According to HSE06+SOC, hole transport in cesium palladium selenide Cs2Pd3Se4 (space group Fmmm, no. 69) has a Seebeck coefficient at room temperature and a carrier concentration of 1e+18 cm⁻³ of 620 μV K⁻¹, a Seebeck coefficient at room temperature and a carrier concentration of 1e+19 cm⁻³ of 422 μV K⁻¹, a Seebeck coefficient at room temperature and a carrier concentration of 1e+20 cm⁻³ of 231 μV K⁻¹ and a Seebeck coefficient at room temperature and a carrier concentration of 1e+21 cm⁻³ of 69 μV K⁻¹.